Simulation summary

- cubic Ir (Fm-3m), Mg randomly substituted for Ir, N_defects/N_sites = 12.0/100: PBEsol density 20.1 g/cm³, volume change from the perfect crystal with as many sites (uncertain by 0.5 points or more) 0.9 %